Computed values

* Ga3AlN4 [Cm]: r2SCAN static dielectric constant κ 9.4
* γ-LiBO2: r²SCANh static dielectric constant κ 7.5
* monoclinic Al2Ge2O7 [C2/c, #15]: r²SCAN0 static dielectric constant κ 7.0
* monoclinic ErNa3I6 [C2, #5]: r²SCAN+rVV10 static dielectric constant κ 6.2
* monoclinic ScBiO4 [P2/c, #13]: r²SCANh static dielectric constant κ 16.5
* triclinic NbCaO4 [P-1, #2]: HSE06 static dielectric constant κ 10.7
* Tl2SeBr6 [I4/m]: HSEsol static dielectric constant κ 24.2
* pyrochlore Sn2Nd2O7: r²SCANh static dielectric constant κ 16.5